Ag$_{2}$MgGaF$_{7}$ (Imma, No. 74), hole transport | r2SCAN + spin-orbit coupling (remark: The holes are so heavy that they may hop rather than move in bands, which the calculation assumes) | maximum S²σ/τ at 300 K 3.0 ×10¹⁰ W/(m K² s) | maximum S²σ/τ at 600 K 2.8 ×10¹⁰ W/(m K² s) | maximum S²σ/τ at 900 K 2.6 ×10¹⁰ W/(m K² s)
BaO$_{2}$ (barium dioxide) (C2/c, No. 15), electron transport | HSE06 + spin-orbit coupling | maximum S²σ/τ at 300 K 9.5 ×10¹⁰ W/(m K² s) | maximum S²σ/τ at 600 K 29 ×10¹⁰ W/(m K² s) | maximum S²σ/τ at 900 K 58 ×10¹⁰ W/(m K² s)
Ag$_{2}$PdF$_{6}$ (P4$_{2}$/mnm, No. 136), electron transport | r2SCAN + spin-orbit coupling (remark: The undoped crystal's own electrons and holes change the coefficient by 10 μV/K or more up to 10¹⁹ per cm³ at 900 K, and the second set's often at heavier doping and lower temperature too. Those values hang on the gap, and on giving electrons and holes the same relaxation time. r2SCAN usually makes a gap too narrow. HSE06 gives these bands a gap of 1.92 eV) | maximum S²σ/τ at 300 K 15 ×10¹⁰ W/(m K² s) | maximum S²σ/τ at 600 K 25 ×10¹⁰ W/(m K² s) | maximum S²σ/τ at 900 K 32 ×10¹⁰ W/(m K² s)
CaSn$_{2}$O$_{5}$ (Cmcm, No. 63), electron transport | r2SCAN + spin-orbit coupling | maximum S²σ/τ at 300 K 2.3 ×10¹⁰ W/(m K² s) | maximum S²σ/τ at 600 K 6.3 ×10¹⁰ W/(m K² s) | maximum S²σ/τ at 900 K 11 ×10¹⁰ W/(m K² s)
Na$_{4}$OBr$_{2}$ (I4/mmm, No. 139), hole transport | r2SCAN + spin-orbit coupling (remark: The holes are so heavy that they may hop rather than move in bands, which the calculation assumes) | maximum S²σ/τ at 300 K 17 ×10¹⁰ W/(m K² s) | maximum S²σ/τ at 600 K 22 ×10¹⁰ W/(m K² s) | maximum S²σ/τ at 900 K 21 ×10¹⁰ W/(m K² s)
HfZr$_{3}$O$_{8}$ (P1, No. 1), hole transport | HSE06 + spin-orbit coupling | maximum S²σ/τ at 300 K 12 ×10¹⁰ W/(m K² s) | maximum S²σ/τ at 600 K 32 ×10¹⁰ W/(m K² s) | maximum S²σ/τ at 900 K 45 ×10¹⁰ W/(m K² s)
Hg4Te3S (P-4m2), electrons | HSE06 + spin-orbit coupling | maximum S²σ/τ at 300 K 1.0 ×10¹⁰ W/(m K² s) | maximum S²σ/τ at 600 K 2.4 ×10¹⁰ W/(m K² s) | maximum S²σ/τ at 900 K 4.3 ×10¹⁰ W/(m K² s)
layered perovskite lanthanum dititanate (P2$_{1}$, No. 4), electron transport | HSE06 + spin-orbit coupling | maximum S²σ/τ at 300 K 4.7 ×10¹⁰ W/(m K² s) | maximum S²σ/τ at 600 K 11 ×10¹⁰ W/(m K² s) | maximum S²σ/τ at 900 K 15 ×10¹⁰ W/(m K² s)